Relaxed structures from a DFT study of Ru at the coincidence interface of Cu(111) with W(110)

They can include metastable forms and reference structures, such as a clean host or a free molecule. Learned potentials proposed many of the starting structures, and made any amorphous part.

A periodic cell (Cu119RuW64), relaxed in r2SCAN with the first 36 atoms held:
184
Lattice="0 8.7579 0 -12.641 0 0 0 0.7303 21.6054" pbc="T T T"
W -0.008 2.207 18.65
W -1.585 4.397 18.65
W -0.008 6.586 18.65
W -1.585 8.776 18.65
W -6.326 2.131 18.687
W -9.49 2.154 18.694
W -3.163 2.186 18.675
W -7.908 4.32 18.687
W -4.744 4.343 18.694
W -11.07 4.376 18.675
W -9.49 6.533 18.694
W -6.326 6.51 18.687
W -3.163 6.565 18.675
W -7.908 8.699 18.687
W -4.744 8.722 18.694
W -11.07 8.755 18.675
Cu -0.149 0.766 20.852
Cu -2.719 0.875 20.915
Cu -7.755 1.314 20.92
Cu -1.443 2.955 20.852
Cu -11.514 3.065 20.915
Cu -6.479 3.503 20.92
Cu -0.149 5.145 20.852
Cu -2.719 5.254 20.915
Cu -7.755 5.693 20.92
Cu -1.443 7.334 20.852
Cu -11.514 7.444 20.915
Cu -6.479 7.882 20.92
Cu -10.264 1.044 20.977
Cu -5.219 1.21 20.967
Cu -3.969 3.233 20.977
Cu -9.015 3.4 20.967
Cu -10.264 5.423 20.977
Cu -5.219 5.589 20.967
Cu -3.969 7.612 20.977
Cu -9.015 7.779 20.967
Cu -0.157 1.709 1.347
Cu -1.431 3.897 1.347
Cu -0.158 6.088 1.346
Cu -1.432 8.278 1.346
Cu -2.705 1.742 1.379
Cu -10.245 1.804 1.418
Cu -7.735 1.888 1.434
Cu -5.245 1.857 1.439
Cu -11.522 3.932 1.381
Cu -8.982 4.049 1.438
Cu -3.982 3.991 1.416
Cu -6.494 4.078 1.43
Cu -2.702 6.121 1.375
Cu -10.248 6.183 1.414
Cu -5.246 6.238 1.438
Cu -7.735 6.269 1.431
Cu -11.522 8.311 1.379
Cu -8.981 8.429 1.442
Cu -3.983 8.371 1.421
Cu -6.493 8.456 1.432
Cu -1.423 1.034 3.413
Cu -11.533 1.051 3.433
Cu -2.69 3.239 3.436
Cu -0.159 3.221 3.412
Cu -11.537 5.43 3.431
Cu -1.42 5.413 3.412
Cu -2.687 7.617 3.434
Cu -0.159 7.606 3.41
Cu -8.998 1.098 3.502
Cu -6.483 1.102 3.51
Cu -3.958 1.073 3.473
Cu -10.263 3.266 3.47
Cu -7.74 3.295 3.507
Cu -5.222 3.283 3.493
Cu -9.005 5.479 3.491
Cu -6.484 5.486 3.506
Cu -3.951 5.454 3.462
Cu -10.266 7.644 3.468
Cu -7.739 7.673 3.513
Cu -5.223 7.66 3.501
Cu -10.273 0.338 5.528
Cu -2.668 0.317 5.498
Cu -0.155 0.302 5.484
Cu -11.539 2.503 5.497
Cu -3.934 2.524 5.528
Cu -1.409 2.493 5.484
Cu -10.278 4.715 5.525
Cu -5.189 4.748 5.535
Cu -2.665 4.693 5.495
Cu -0.156 4.683 5.482
Cu -11.539 6.884 5.495
Cu -3.928 6.908 5.525
Cu -1.408 6.873 5.482
Cu -7.736 0.367 5.58
Cu -5.203 0.352 5.56
Cu -9.006 2.547 5.563
Cu -6.471 2.554 5.564
Cu -7.755 4.762 5.554
Cu -9.009 6.932 5.559
Cu -6.472 6.939 5.581
Cu -2.639 1.745 7.562
Cu -0.159 1.706 7.569
Cu -10.3 1.795 7.58
Cu -5.177 1.84 7.618
Cu -7.754 1.865 7.644
Cu -11.557 3.929 7.559
Cu -1.393 3.902 7.566
Cu -9.031 4.045 7.618
Cu -3.893 3.988 7.583
Ru -6.465 4.074 7.635
Cu -2.641 6.123 7.562
Cu -0.158 6.092 7.566
Cu -10.295 6.173 7.58
Cu -7.749 6.293 7.646
Cu -5.173 6.265 7.614
Cu -11.554 8.306 7.56
Cu -1.398 8.279 7.567
Cu -9.023 8.427 7.616
Cu -3.901 8.376 7.584
Cu -6.465 8.463 7.65
Cu -11.514 0.923 9.643
Cu -3.925 1.096 9.639
Cu -2.668 3.123 9.641
Cu -10.27 3.278 9.629
Cu -11.515 5.303 9.641
Cu -3.928 5.484 9.629
Cu -2.677 7.5 9.647
Cu -10.265 7.653 9.63
Cu -1.416 0.828 9.691
Cu -9.02 1.253 9.689
Cu -6.453 1.383 9.749
Cu -0.135 3.012 9.695
Cu -5.16 3.456 9.72
Cu -1.414 5.207 9.688
Cu -9.013 5.637 9.688
Cu -6.449 5.737 9.744
Cu -0.137 7.395 9.691
Cu -5.181 7.834 9.687
Cu -7.742 7.937 9.748
Cu -7.753 3.557 9.774
W -11.052 2.182 11.909
W -4.732 2.151 11.948
W -1.578 2.206 11.922
W -9.476 4.34 11.932
W -12.636 4.394 11.923
W -3.159 4.372 11.91
W -4.735 6.536 11.934
W -11.051 6.558 11.909
W -1.577 6.584 11.922
W -9.477 8.72 11.929
W -6.318 8.704 11.946
W -12.635 8.771 11.919
W -3.155 8.754 11.918
W -7.905 2.129 11.967
W -6.32 4.323 11.951
W -7.898 6.514 11.96
W -6.32 2.147 14.188
W -9.482 2.16 14.178
W -3.161 2.176 14.167
W 0.001 2.188 14.159
W -7.901 4.339 14.187
W -11.06 4.366 14.165
W -4.74 4.351 14.175
W -1.581 4.378 14.16
W -9.483 6.539 14.177
W -6.319 6.529 14.185
W -3.16 6.553 14.165
W 0.001 6.567 14.159
W -11.06 8.744 14.163
W -7.902 8.716 14.188
W -4.74 8.726 14.179
W -1.58 8.756 14.161
W -7.904 2.149 16.448
W -11.062 2.176 16.43
W -4.742 2.162 16.443
W -1.583 2.189 16.421
W -6.322 4.339 16.447
W -9.484 4.35 16.442
W -3.164 4.367 16.43
W -0.001 4.378 16.421
W -7.905 6.527 16.448
W -4.742 6.54 16.443
W -11.062 6.556 16.43
W -1.583 6.568 16.421
W -9.484 8.729 16.442
W -6.323 8.717 16.449
W -3.165 8.746 16.43
W -0.001 8.757 16.421

A periodic cell (Cu119RuW64), relaxed in r2SCAN with the first 36 atoms held:
184
Lattice="0 8.7579 0 -12.641 0 0 0 0.7303 21.6054" pbc="T T T"
W -0.008 2.207 18.65
W -1.585 4.397 18.65
W -0.008 6.586 18.65
W -1.585 8.776 18.65
W -6.326 2.131 18.687
W -9.49 2.154 18.694
W -3.163 2.186 18.675
W -7.908 4.32 18.687
W -4.744 4.343 18.694
W -11.07 4.376 18.675
W -9.49 6.533 18.694
W -6.326 6.51 18.687
W -3.163 6.565 18.675
W -7.908 8.699 18.687
W -4.744 8.722 18.694
W -11.07 8.755 18.675
Cu -0.149 0.766 20.852
Cu -2.719 0.875 20.915
Cu -7.755 1.314 20.92
Cu -1.443 2.955 20.852
Cu -11.514 3.065 20.915
Cu -6.479 3.503 20.92
Cu -0.149 5.145 20.852
Cu -2.719 5.254 20.915
Cu -7.755 5.693 20.92
Cu -1.443 7.334 20.852
Cu -11.514 7.444 20.915
Cu -6.479 7.882 20.92
Cu -10.264 1.044 20.977
Cu -5.219 1.21 20.967
Cu -3.969 3.233 20.977
Cu -9.015 3.4 20.967
Cu -10.264 5.423 20.977
Cu -5.219 5.589 20.967
Cu -3.969 7.612 20.977
Cu -9.015 7.779 20.967
Cu -0.152 1.707 1.346
Cu -1.424 3.895 1.341
Cu -0.15 6.086 1.342
Cu -1.426 8.274 1.347
Cu -2.699 1.736 1.376
Cu -10.24 1.802 1.418
Cu -7.729 1.891 1.434
Cu -5.24 1.856 1.44
Cu -11.52 3.929 1.38
Cu -8.976 4.049 1.44
Cu -3.978 3.99 1.413
Cu -6.489 4.078 1.433
Cu -2.699 6.118 1.376
Cu -10.241 6.183 1.418
Cu -5.243 6.237 1.438
Cu -7.732 6.27 1.43
Cu -11.52 8.31 1.38
Cu -8.976 8.429 1.438
Cu -3.978 8.365 1.414
Cu -6.487 8.457 1.438
Cu -11.525 1.05 3.432
Cu -1.413 1.03 3.415
Cu -2.677 3.231 3.422
Cu -0.151 3.222 3.414
Cu -11.522 5.428 3.431
Cu -1.407 5.41 3.404
Cu -2.678 7.609 3.435
Cu -0.148 7.599 3.411
Cu -8.988 1.099 3.5
Cu -6.472 1.109 3.517
Cu -3.947 1.061 3.461
Cu -10.256 3.261 3.468
Cu -7.728 3.299 3.516
Cu -5.215 3.283 3.493
Cu -8.993 5.477 3.498
Cu -6.483 5.49 3.504
Cu -3.949 5.451 3.46
Cu -10.254 7.646 3.466
Cu -7.731 7.678 3.512
Cu -5.214 7.66 3.503
Cu -10.257 0.334 5.525
Cu -2.653 0.302 5.496
Cu -0.139 0.302 5.484
Cu -11.523 2.501 5.498
Cu -3.923 2.505 5.498
Cu -1.396 2.486 5.483
Cu -10.259 4.713 5.525
Cu -5.212 4.75 5.532
Cu -2.643 4.696 5.467
Cu -0.135 4.679 5.481
Cu -11.52 6.881 5.496
Cu -3.92 6.898 5.529
Cu -1.386 6.87 5.48
Cu -5.19 0.35 5.562
Cu -7.721 0.376 5.583
Cu -8.989 2.549 5.563
Cu -6.456 2.563 5.586
Cu -7.728 4.754 5.58
Cu -8.989 6.928 5.56
Cu -6.463 6.946 5.579
Cu -2.62 1.735 7.562
Cu -0.129 1.709 7.569
Cu -10.27 1.782 7.579
Cu -5.193 1.824 7.62
Cu -7.727 1.885 7.646
Cu -11.519 3.923 7.562
Cu -1.349 3.901 7.562
Cu -8.997 4.038 7.616
Ru -3.899 3.989 7.562
Cu -2.607 6.149 7.557
Cu -0.127 6.088 7.571
Cu -10.269 6.169 7.577
Cu -7.725 6.26 7.646
Cu -5.18 6.254 7.621
Cu -11.53 8.302 7.562
Cu -1.368 8.289 7.567
Cu -8.997 8.415 7.613
Cu -6.458 8.445 7.648
Cu -3.893 8.371 7.584
Cu -6.465 4.079 7.653
Cu -3.909 1.121 9.635
Cu -10.24 3.253 9.633
Cu -11.489 5.287 9.648
Cu -3.903 5.496 9.646
Cu -2.657 7.521 9.636
Cu -10.244 7.639 9.63
Cu -1.395 0.832 9.695
Cu -11.495 0.91 9.65
Cu -8.991 1.235 9.68
Cu -6.443 1.365 9.749
Cu -0.114 3.013 9.693
Cu -2.652 3.135 9.659
Cu -7.727 3.548 9.749
Cu -5.168 3.459 9.716
Cu -1.401 5.216 9.681
Cu -8.993 5.617 9.678
Cu -0.117 7.385 9.698
Cu -7.725 7.918 9.741
Cu -5.16 7.852 9.699
Cu -6.431 5.75 9.753
W -4.753 2.15 11.942
W -11.063 2.187 11.918
W -1.577 2.204 11.929
W -9.484 4.346 11.93
W -3.171 4.373 11.912
W -0.004 4.396 11.915
W -7.897 6.51 11.949
W -4.75 6.531 11.944
W -11.062 6.566 11.916
W -1.582 6.585 11.919
W -9.479 8.723 11.927
W -3.166 8.75 11.91
W 0.001 8.776 11.924
W -7.901 2.136 11.95
W -6.327 4.321 11.969
W -6.324 8.701 11.955
W -6.324 2.148 14.189
W -9.485 2.163 14.175
W -3.164 2.174 14.167
W -0.002 2.19 14.162
W -7.905 4.341 14.186
W -4.743 4.35 14.181
W -11.063 4.368 14.166
W -1.585 4.378 14.158
W -9.486 6.542 14.176
W -6.327 6.53 14.191
W -3.164 6.555 14.166
W -0.003 6.567 14.159
W -11.063 8.747 14.166
W -7.906 8.719 14.184
W -4.744 8.728 14.178
W -1.585 8.756 14.161
W -7.907 2.149 16.446
W -11.064 2.178 16.43
W -4.745 2.161 16.444
W -1.586 2.19 16.421
W -6.325 4.339 16.449
W -9.486 4.352 16.442
W -3.166 4.367 16.431
W -0.004 4.379 16.42
W -7.907 6.529 16.447
W -4.745 6.54 16.444
W -11.064 6.558 16.431
W -1.585 6.568 16.42
W -9.486 8.731 16.442
W -6.325 8.718 16.449
W -3.166 8.746 16.432
W -0.004 8.758 16.419

A slab (Cu120RuW64), relaxed in r2SCAN with the first 36 atoms held:
185
Lattice="0 8.7579 0 -12.641 0 0 0 0 32.29" pbc="T T F"
W -1.585 0.018 13.183
W -6.325 2.131 13.22
W -9.49 2.154 13.227
W -3.163 2.186 13.208
W -0.008 2.207 13.183
W -7.908 4.32 13.22
W -4.744 4.343 13.227
W -11.07 4.376 13.208
W -1.585 4.397 13.183
W -9.49 6.533 13.227
W -6.325 6.51 13.22
W -3.163 6.565 13.208
W -0.008 6.586 13.183
W -7.908 8.699 13.22
W -4.744 8.722 13.227
W -11.07 8.755 13.208
Cu -0.149 0.766 15.385
Cu -2.719 0.875 15.448
Cu -1.443 2.955 15.385
Cu -11.514 3.065 15.448
Cu -0.149 5.145 15.385
Cu -2.719 5.254 15.448
Cu -1.443 7.334 15.385
Cu -11.514 7.444 15.448
Cu -10.264 1.044 15.509
Cu -5.218 1.21 15.499
Cu -7.754 1.314 15.452
Cu -3.969 3.233 15.509
Cu -9.015 3.4 15.499
Cu -6.479 3.503 15.452
Cu -10.264 5.423 15.509
Cu -5.218 5.589 15.499
Cu -7.754 5.693 15.452
Cu -3.969 7.612 15.509
Cu -9.015 7.779 15.499
Cu -6.479 7.882 15.452
Ru -1.589 4.36 4.671
W -1.589 2.199 6.417
W -12.604 4.364 6.447
W -1.585 6.528 6.417
W -11.052 2.166 6.502
W -7.905 2.159 6.509
W -4.76 2.162 6.506
W -9.48 4.359 6.523
W -6.331 4.357 6.525
W -3.21 4.362 6.45
W -11.053 6.559 6.501
W -7.906 6.554 6.509
W -4.761 6.555 6.505
W -9.483 8.737 6.504
W -6.329 8.736 6.506
W -3.149 8.739 6.491
W -0.025 8.744 6.487
W -9.485 2.164 8.701
W -6.327 2.161 8.705
W -3.17 2.178 8.68
W -0.003 2.181 8.675
W -11.047 4.362 8.72
W -7.906 4.355 8.705
W -4.765 4.358 8.727
W -1.587 4.365 8.666
W -6.327 6.549 8.704
W -3.17 6.546 8.68
W -0.003 6.549 8.675
W -9.485 6.552 8.702
W -11.072 8.741 8.69
W -7.906 8.734 8.707
W -4.741 8.737 8.696
W -1.587 8.744 8.677
W -1.587 2.188 10.941
W -1.588 6.563 10.941
W -0.009 8.754 10.945
W -11.068 2.172 10.966
W -7.907 2.155 10.978
W -4.744 2.159 10.975
W -6.324 4.345 10.976
W -9.489 4.354 10.973
W -3.169 4.366 10.964
W -0.004 4.375 10.954
W -7.907 6.533 10.978
W -4.744 6.548 10.975
W -11.068 6.561 10.966
W -9.489 8.733 10.97
W -6.324 8.723 10.972
W -3.164 8.745 10.955
Cu -1.431 0.25 17.494
Cu -11.527 0.283 17.524
Cu -0.16 2.44 17.494
Cu -2.704 2.471 17.525
Cu -1.431 4.629 17.494
Cu -11.528 4.662 17.525
Cu -0.16 6.819 17.494
Cu -2.704 6.85 17.525
Cu -3.982 0.34 17.56
Cu -8.986 0.397 17.577
Cu -6.494 0.425 17.568
Cu -10.25 2.532 17.559
Cu -7.737 2.614 17.568
Cu -5.245 2.585 17.577
Cu -3.982 4.719 17.56
Cu -8.986 4.775 17.577
Cu -6.494 4.804 17.568
Cu -10.25 6.911 17.559
Cu -7.737 6.994 17.568
Cu -5.245 6.964 17.577
Cu -11.535 1.779 19.586
Cu -9.001 1.818 19.636
Cu -6.488 1.825 19.643
Cu -3.963 1.799 19.613
Cu -1.427 1.764 19.569
Cu -10.267 3.99 19.614
Cu -7.742 4.015 19.643
Cu -5.229 4.006 19.635
Cu -2.695 3.967 19.585
Cu -0.162 3.954 19.569
Cu -1.427 6.143 19.569
Cu -11.535 6.158 19.586
Cu -9.001 6.197 19.636
Cu -6.488 6.204 19.643
Cu -3.963 6.178 19.613
Cu -2.695 8.346 19.585
Cu -0.162 8.333 19.569
Cu -10.267 8.369 19.614
Cu -7.742 8.394 19.643
Cu -5.229 8.385 19.635
Cu -0.163 1.049 21.643
Cu -1.427 3.238 21.642
Cu -0.163 5.428 21.643
Cu -1.427 7.617 21.642
Cu -10.275 1.068 21.677
Cu -7.747 1.079 21.705
Cu -5.22 1.075 21.693
Cu -2.691 1.056 21.654
Cu -11.54 3.246 21.657
Cu -9.011 3.266 21.696
Cu -6.484 3.268 21.704
Cu -3.955 3.256 21.674
Cu -10.275 5.447 21.677
Cu -2.69 5.434 21.654
Cu -7.747 5.458 21.705
Cu -5.22 5.454 21.693
Cu -11.54 7.625 21.657
Cu -9.011 7.645 21.696
Cu -6.484 7.647 21.704
Cu -3.955 7.635 21.674
Cu -11.54 0.322 23.717
Cu -9.012 0.333 23.749
Cu -3.952 0.327 23.731
Cu -1.424 0.317 23.704
Cu -10.276 2.518 23.734
Cu -5.217 2.521 23.747
Cu -2.688 2.51 23.715
Cu -0.162 2.506 23.705
Cu -11.54 4.701 23.717
Cu -9.012 4.712 23.749
Cu -3.952 4.706 23.731
Cu -1.424 4.696 23.704
Cu -10.276 6.897 23.734
Cu -5.217 6.9 23.747
Cu -2.688 6.889 23.714
Cu -0.162 6.886 23.705
Cu -6.482 0.334 23.757
Cu -7.747 2.524 23.757
Cu -6.482 4.713 23.757
Cu -7.747 6.903 23.758
Cu -11.54 1.78 25.762
Cu -9.012 1.788 25.789
Cu -6.477 1.79 25.795
Cu -3.945 1.783 25.773
Cu -1.421 1.776 25.751
Cu -10.277 3.974 25.776
Cu -7.745 3.979 25.795
Cu -5.21 3.977 25.786
Cu -2.682 3.968 25.759
Cu -0.16 3.966 25.753
Cu -11.54 6.159 25.762
Cu -9.012 6.167 25.789
Cu -6.477 6.169 25.794
Cu -3.945 6.162 25.773
Cu -1.421 6.155 25.751
Cu -2.682 8.347 25.759
Cu -0.16 8.345 25.752
Cu -10.277 8.352 25.777
Cu -7.745 8.358 25.796
Cu -5.21 8.356 25.786

A slab (Cu119RuW64), relaxed in r2SCAN with the first 36 atoms held:
184
Lattice="0 8.7579 0 -12.641 0 0 0 0 32.29" pbc="T T F"
W -1.585 0.018 13.183
W -6.325 2.131 13.22
W -9.49 2.154 13.227
W -3.163 2.186 13.208
W -0.008 2.207 13.183
W -7.908 4.32 13.22
W -4.744 4.343 13.227
W -11.07 4.376 13.208
W -1.585 4.397 13.183
W -9.49 6.533 13.227
W -6.325 6.51 13.22
W -3.163 6.565 13.208
W -0.008 6.586 13.183
W -7.908 8.699 13.22
W -4.744 8.722 13.227
W -11.07 8.755 13.208
Cu -0.149 0.766 15.385
Cu -2.719 0.875 15.448
Cu -1.443 2.955 15.385
Cu -11.514 3.065 15.448
Cu -0.149 5.145 15.385
Cu -2.719 5.254 15.448
Cu -1.443 7.334 15.385
Cu -11.514 7.444 15.448
Cu -10.264 1.044 15.509
Cu -5.218 1.21 15.499
Cu -7.754 1.314 15.452
Cu -3.969 3.233 15.509
Cu -9.015 3.4 15.499
Cu -6.479 3.503 15.452
Cu -10.264 5.423 15.509
Cu -5.218 5.589 15.499
Cu -7.754 5.693 15.452
Cu -3.969 7.612 15.509
Cu -9.015 7.779 15.499
Cu -6.479 7.882 15.452
W -11.064 2.172 6.499
W -7.906 2.167 6.505
W -4.749 2.169 6.503
W -1.587 2.175 6.495
W -9.484 4.359 6.503
W -6.328 4.356 6.505
W -3.169 4.362 6.499
W -0.004 4.364 6.495
W -7.906 6.546 6.505
W -4.748 6.548 6.503
W -11.064 6.551 6.499
W -1.587 6.553 6.495
W -9.484 8.738 6.503
W -6.328 8.735 6.505
W -3.168 8.741 6.499
W -0.005 8.743 6.495
W -9.485 2.169 8.698
W -6.327 2.166 8.701
W -3.168 2.173 8.692
W -0.005 2.176 8.687
W -11.066 4.362 8.692
W -7.906 4.355 8.701
W -4.748 4.358 8.698
W -1.587 4.366 8.687
W -9.485 6.548 8.698
W -6.327 6.545 8.7
W -3.168 6.552 8.692
W -0.006 6.555 8.687
W -11.066 8.741 8.692
W -7.906 8.734 8.701
W -4.748 8.737 8.698
W -1.587 8.745 8.687
W -11.065 2.177 10.96
W -7.907 2.155 10.973
W -4.748 2.165 10.97
W -1.587 2.186 10.951
W -6.327 4.345 10.973
W -9.486 4.354 10.97
W -3.169 4.366 10.96
W -0.005 4.375 10.951
W -7.907 6.534 10.973
W -4.747 6.544 10.97
W -11.065 6.556 10.961
W -1.587 6.564 10.951
W -9.486 8.733 10.97
W -6.327 8.723 10.973
W -3.169 8.745 10.96
W -0.005 8.754 10.951
Cu -1.433 0.248 17.495
Cu -11.529 0.281 17.524
Cu -0.161 2.438 17.491
Cu -2.706 2.47 17.524
Cu -1.433 4.627 17.494
Cu -11.528 4.66 17.523
Cu -2.705 6.848 17.527
Cu -0.162 6.816 17.492
Cu -3.983 0.34 17.561
Cu -8.988 0.396 17.578
Cu -6.495 0.423 17.569
Cu -10.251 2.53 17.558
Cu -7.738 2.614 17.57
Cu -5.246 2.583 17.579
Cu -3.985 4.719 17.557
Cu -8.985 4.775 17.574
Cu -6.496 4.804 17.567
Cu -10.252 6.908 17.562
Cu -7.74 6.994 17.569
Cu -5.247 6.964 17.578
Cu -11.537 1.777 19.583
Cu -9.005 1.819 19.64
Cu -6.489 1.821 19.647
Cu -3.963 1.8 19.617
Cu -1.429 1.762 19.567
Cu -10.264 3.99 19.61
Cu -7.742 4.016 19.643
Cu -5.233 4.008 19.634
Cu -2.7 3.968 19.582
Cu -0.164 3.951 19.566
Cu -1.429 6.139 19.57
Cu -11.537 6.154 19.587
Cu -9.002 6.198 19.637
Cu -6.49 6.206 19.641
Cu -3.966 6.179 19.613
Cu -2.695 8.345 19.589
Cu -0.164 8.327 19.567
Cu -10.27 8.368 19.617
Cu -7.745 8.395 19.646
Cu -5.229 8.386 19.638
Cu -0.164 1.034 21.634
Cu -11.533 3.246 21.645
Cu -1.436 3.238 21.633
Cu -0.164 5.419 21.643
Cu -1.427 7.604 21.643
Cu -2.69 1.049 21.657
Cu -10.278 1.061 21.681
Cu -7.748 1.078 21.712
Cu -5.221 1.074 21.7
Cu -9.007 3.264 21.695
Cu -6.485 3.269 21.704
Cu -3.962 3.254 21.673
Cu -10.271 5.444 21.674
Cu -2.697 5.434 21.65
Cu -7.747 5.46 21.706
Cu -5.222 5.456 21.693
Cu -11.54 7.611 21.657
Cu -9.011 7.646 21.699
Cu -6.485 7.646 21.707
Cu -3.956 7.637 21.677
Cu -11.523 0.288 23.724
Cu -3.959 0.327 23.741
Cu -1.441 0.287 23.713
Cu -10.245 2.512 23.739
Cu -2.719 2.505 23.721
Cu -11.524 4.721 23.721
Cu -9.002 4.707 23.749
Cu -3.961 4.703 23.73
Cu -1.441 4.717 23.71
Cu -10.264 6.89 23.736
Cu -2.7 6.886 23.718
Cu -0.162 6.877 23.708
Cu -9.007 0.332 23.759
Cu -6.482 0.328 23.765
Cu -7.738 2.522 23.762
Cu -5.225 2.519 23.752
Ru -0.162 2.501 23.754
Cu -6.481 4.716 23.76
Cu -7.747 6.903 23.763
Cu -5.217 6.901 23.753
Cu -11.514 1.764 25.802
Cu -9 1.777 25.805
Cu -6.477 1.79 25.804
Cu -3.959 1.772 25.791
Cu -1.451 1.761 25.795
Cu -10.266 3.977 25.781
Cu -7.748 3.975 25.8
Cu -5.21 3.973 25.79
Cu -2.694 3.972 25.763
Cu -0.16 3.996 25.79
Cu -11.54 6.17 25.773
Cu -9.011 6.16 25.796
Cu -6.478 6.161 25.8
Cu -3.947 6.158 25.778
Cu -1.423 6.167 25.764
Cu -10.265 8.345 25.793
Cu -5.215 8.35 25.798
Cu -2.696 8.341 25.776
Cu -0.161 8.336 25.764
Cu -7.742 8.352 25.807

A slab (Cu119RuW64, net moment 0.7 μB), relaxed in r2SCAN with the first 36 atoms held:
184
Lattice="0 8.7579 0 -12.641 0 0 0 0 32.29" pbc="T T F"
W -1.585 0.018 13.183
W -6.325 2.131 13.22
W -9.49 2.154 13.227
W -3.163 2.186 13.208
W -0.008 2.207 13.183
W -7.908 4.32 13.22
W -4.744 4.343 13.227
W -11.07 4.376 13.208
W -1.585 4.397 13.183
W -9.49 6.533 13.227
W -6.325 6.51 13.22
W -3.163 6.565 13.208
W -0.008 6.586 13.183
W -7.908 8.699 13.22
W -4.744 8.722 13.227
W -11.07 8.755 13.208
Cu -0.149 0.766 15.385
Cu -2.719 0.875 15.448
Cu -1.443 2.955 15.385
Cu -11.514 3.065 15.448
Cu -0.149 5.145 15.385
Cu -2.719 5.254 15.448
Cu -1.443 7.334 15.385
Cu -11.514 7.444 15.448
Cu -10.264 1.044 15.509
Cu -5.218 1.21 15.499
Cu -7.754 1.314 15.452
Cu -3.969 3.233 15.509
Cu -9.015 3.4 15.499
Cu -6.479 3.503 15.452
Cu -10.264 5.423 15.509
Cu -5.218 5.589 15.499
Cu -7.754 5.693 15.452
Cu -3.969 7.612 15.509
Cu -9.015 7.779 15.499
Cu -6.479 7.882 15.452
W -11.064 2.172 6.499
W -7.905 2.167 6.505
W -4.749 2.169 6.503
W -1.587 2.175 6.495
W -9.484 4.359 6.503
W -6.328 4.356 6.505
W -3.169 4.362 6.499
W -0.004 4.364 6.495
W -7.906 6.546 6.505
W -4.748 6.548 6.503
W -11.064 6.551 6.499
W -1.587 6.553 6.495
W -9.484 8.738 6.503
W -6.327 8.735 6.505
W -3.168 8.741 6.499
W -0.004 8.743 6.495
W -9.485 2.169 8.698
W -6.327 2.166 8.701
W -3.168 2.173 8.692
W -0.005 2.176 8.687
W -11.066 4.363 8.692
W -7.906 4.355 8.7
W -4.748 4.358 8.698
W -1.587 4.366 8.687
W -9.485 6.548 8.698
W -6.327 6.545 8.701
W -3.168 6.552 8.692
W -0.005 6.555 8.687
W -11.065 8.742 8.692
W -7.906 8.734 8.701
W -4.748 8.737 8.698
W -1.587 8.745 8.687
W -11.064 2.177 10.96
W -7.907 2.155 10.973
W -4.747 2.165 10.97
W -1.587 2.186 10.951
W -6.327 4.345 10.973
W -9.486 4.354 10.97
W -3.168 4.367 10.961
W -0.004 4.375 10.951
W -7.907 6.534 10.973
W -4.747 6.544 10.97
W -11.065 6.556 10.961
W -1.587 6.565 10.951
W -9.486 8.733 10.97
W -6.327 8.723 10.973
W -3.168 8.746 10.961
W -0.004 8.754 10.951
Cu -1.431 0.25 17.494
Cu -11.529 0.282 17.525
Cu -0.161 2.441 17.495
Cu -2.705 2.471 17.525
Cu -1.431 4.63 17.493
Cu -11.529 4.663 17.524
Cu -0.161 6.818 17.495
Cu -2.706 6.851 17.526
Cu -3.982 0.34 17.561
Cu -8.987 0.396 17.578
Cu -6.495 0.423 17.566
Cu -10.251 2.531 17.56
Cu -7.738 2.615 17.566
Cu -5.246 2.585 17.576
Cu -3.982 4.72 17.56
Cu -8.988 4.776 17.577
Cu -6.495 4.801 17.567
Cu -10.251 6.91 17.561
Cu -7.738 6.993 17.567
Cu -5.246 6.963 17.577
Cu -11.537 1.78 19.588
Cu -9.003 1.819 19.634
Cu -6.489 1.825 19.636
Cu -3.963 1.8 19.611
Cu -1.427 1.765 19.571
Cu -10.27 3.991 19.612
Cu -7.745 4.016 19.642
Cu -5.228 4.008 19.634
Cu -2.693 3.969 19.584
Cu -0.163 3.957 19.57
Cu -1.429 6.144 19.571
Cu -11.535 6.159 19.588
Cu -9.001 6.197 19.641
Cu -6.489 6.2 19.641
Cu -3.965 6.178 19.617
Cu -2.695 8.347 19.588
Cu -0.163 8.332 19.571
Cu -10.268 8.37 19.617
Cu -7.743 8.39 19.642
Cu -5.229 8.382 19.634
Cu -0.162 1.042 21.645
Cu -1.424 3.236 21.642
Cu -0.163 5.429 21.645
Cu -1.429 7.615 21.645
Cu -10.273 1.068 21.681
Cu -7.749 1.073 21.691
Cu -5.218 1.069 21.68
Cu -2.692 1.056 21.658
Cu -11.542 3.244 21.656
Cu -9.014 3.264 21.691
Cu -6.484 3.268 21.693
Cu -3.952 3.254 21.67
Cu -10.275 5.445 21.68
Cu -5.221 5.449 21.699
Cu -2.69 5.432 21.657
Cu -7.746 5.452 21.712
Cu -11.537 7.623 21.66
Cu -9.009 7.643 21.703
Cu -6.484 7.638 21.701
Cu -3.956 7.633 21.681
Cu -11.533 0.32 23.72
Cu -6.481 0.323 23.734
Cu -3.955 0.327 23.741
Cu -1.429 0.315 23.707
Cu -10.276 2.518 23.737
Cu -7.754 2.525 23.738
Cu -5.209 2.522 23.729
Cu -2.687 2.511 23.719
Cu -0.161 2.501 23.704
Cu -11.541 4.699 23.718
Cu -3.953 4.703 23.737
Cu -1.423 4.694 23.706
Cu -10.273 6.894 23.739
Cu -2.69 6.887 23.72
Cu -0.162 6.887 23.706
Cu -9.006 0.333 23.758
Cu -9.009 4.709 23.754
Cu -6.48 4.704 23.771
Cu -7.745 6.898 23.766
Cu -5.217 6.896 23.756
Cu -11.549 1.779 25.764
Cu -9.03 1.791 25.816
Ru -6.478 1.786 25.785
Cu -3.927 1.784 25.801
Cu -1.412 1.774 25.754
Cu -10.285 3.969 25.784
Cu -7.76 3.991 25.826
Cu -5.194 3.988 25.818
Cu -2.674 3.963 25.768
Cu -0.16 3.969 25.753
Cu -11.541 6.159 25.764
Cu -9.025 6.166 25.792
Cu -6.477 6.159 25.808
Cu -3.931 6.16 25.776
Cu -1.42 6.156 25.754
Cu -7.75 8.336 25.823
Cu -5.205 8.334 25.814
Cu -0.16 8.341 25.753
Cu -10.28 8.358 25.783
Cu -2.68 8.352 25.765
